First-principles data

crystal; space group; case; functional; remark; result
first transition state of the Si-N bond-breaking wet-etch reaction between aqueous NH3 and Si(NHSiH3)3-NH2 (SiN_x cluster model); -; "3 further explicit waters, etchant at 1 mol/L, associative path; at this point: Si-O forms and H transfer"; B3LYP-D4/C-PCM; -; "Si–N_LG distance (LG: leaving group) 1.765 angstrom; imaginary-mode frequency νi (magnitude) 836 cm^-1; d(Si–O) of the forming bond 2.117 angstrom; attack angle relative to the bond to the leaving group 85 degrees"
CaF2; Fm-3m; La on Ca's site next to La on Ca's site, in its lowest form at each charge; HSE; "the supercell may bias an open shell's anisotropy; not checked against measurements"; "minimum dE_f/dε over defect orientations for biaxial tensile strain in the (001) plane, q = +1, EF at the VBM -175 meV/%; biaxial strain coefficient of the defect formation energy ((001) plane, tensile positive), highest value over all orientations, charge state +1, Fermi energy at the valence-band edge -136 meV/%; strain derivative of the defect formation energy for uniaxial stress along [110] (tensile strain positive), charge state +1, EF at the VBM, minimum over defect orientations -49 meV/%; maximum strain derivative of the defect formation energy over orientations, uniaxial tension along [110], charge state +1, Fermi level at the VBM -22 meV/%"
fcc Cu Σ3(111)[1-10] symmetrical tilt grain boundary with Ir solute; -; one solute atom per 0.66 nm²; r²SCAN; this method missed its lab check; solute binding energy at the most stable site relative to a substitutional site in bulk Cu, negative if bound 0.04 eV
quartz (silica); P3_221; C on the O site neighboring Cu at an interstitial site (C_O–Cu_i), net spin 1 μB at charge 0 and 0 μB at charge -1, in a metastable form at charge 0; HISS; such values missed their lab check; "reorganization energy in charge state 0, from the optimized geometry of charge state -1 1.48 eV; reorganization energy in charge state -1, from the optimized geometry of charge state 0 1.30 eV"
SiHCl3* → SiHCl2* + Cl* on Co-precovered, Si-terminated CoSi2(111) (5.4 Co/nm²); -; 1.12 nm² cell; harmonic transition-state theory on optB88-vdW//rev-vdW-DF2; "the same calculation in rev-vdW-DF2 missed its lab check on clean surfaces' barriers; the program warned about an electronic state; DFT didn't follow the whole path"; "log10 of the backward rate constant in site⁻¹ s⁻¹ at 300 °C and unit coverages -2.2; log10 of the fraction of gas-phase collisions with the surface that lead to reaction at 300 °C 0.0"
indium incorporated substitutionally at one lattice site 1.7 Å into ferromagnetic nickel from its (100) surface; -; -; rev-vdW-DF2; this method missed its lab check on pure metals; "formation energy of substitutional In on the Ni site relative to InH3(g) − 3/2 H2(g) and ferromagnetic Ni(s) -1.75 eV; energy of the impurity at this site relative to the same kind of site 5.2 Å deep (negative means more stable here) 0.09 eV"
amorphous In-Ga mixed oxide with a molar In-to-Ga ratio of 1:5; -; "Ga atom (bonded to 4 O; to 5 O without the defect; 2.27 Å from the defect) at an O vacancy (charge +2; the missing O was bonded to 4 Ga; nearest metals Ga at 2.1 Å, Ga at 2.3 Å, Ga at 2.4 Å, Ga at 2.7 Å and Ga at 3.1 Å)"; r²SCAN; "not checked against measurements; a learned potential made the glass; includes a lasting rearrangement of the glass; without the cell's charged background, about 0.2 eV higher per unit of positive charge; with the core hole its sign may differ"; "initial-state Ga 1s core-level binding energy shift relative to the Ga average in the defect-free film 0.52 eV; initial-state Ga 1s core-level shift (CLS) from the same atom's binding energy in the pristine structure 0.46 eV"
the reaction RhF6* → RhF5* + F* on Al/Rh-terminated RhAl(110) precovered with 15.8 Rh per nm²; -; 1.01 nm² cell; RPBE//rev-vdW-DF2; "the surface itself rearranges; the program warned about an electronic state"; transition-state energy relative to the adsorbed reactant 0.68 eV
gaseous RuO(CH3)3F; -; -; ωB97X-D3(BJ); -; dipole moment μ 2.83 D
reaction of Al(CH3)2Cl with Si2Cl6 to form Al(SiCl3)(CH3)2 and SiCl4 in the gas phase; -; -; ωB97X-D3(BJ); -; "ΔS‡ (298 K, 1 bar, singlet path, vs. separated reactants) -193.3 J/(mol K); ΔZPE‡ (singlet, relative to separated reactants) 3.6 kJ mol⁻¹"
(Ga, Ta) co-doped CaTiO3 perovskite (1 Ga and 1 Ta on Ti sites per 8 f.u.); -; lowest arrangement found, stress-free, space group P1, pseudocubic axes a ≤ b ≤ c, single domain at 0 K and fixed strain; GGA-PBEsol; "the same calculation in r2SCAN+rVV10 missed its lab check; a very soft mode makes the permittivity uncertain along one axis; functionals disagree over twofold along one direction; the cell is polar, so this may be a frozen ferroelectric's response; r2SCAN+rVV10 overestimates undoped CaTiO3's permittivity"; "average static dielectric constant 257; static relative permittivity along the a axis 216; b-axis static dielectric constant 451; static dielectric constant along c 105"
HF adsorbed on Al/Cu-terminated θ-CuAl2(101); -; -; r²SCAN+rVV10//rev-vdW-DF2; the same calculation in rev-vdW-DF2 missed its lab check; energy of adsorption (negative = exothermic) -0.27 eV